Calculated properties

At the r²SCAN level, Sr4Au4BiSb in P4/m shows a volume of 28 Å³/atom. According to GGA-PBEsol, monoclinic BaCaFeN<sub>2</sub> in C2/m (remark: not the ground state) has a longitudinal speed of sound in a polycrystal of 4.436 km/s, a transverse speed of sound in a polycrystal of 2.317 km/s and an elastic Debye temperature of 291.6 K. According to r²SCAN, the trigonal Nb<sub>4</sub>V<sub>2</sub>C<sub>3</sub> (10-10) surface in P31m (13.7 Å thin film) has a work function of 3.4 eV. According to GGA-PBEsol, the tetragonal MnFeAl<sub>4</sub> (101) surface in P4/mmm (5.6 Å thin film) (remark: doubtful) has a surface energy of 2.3 J/m2.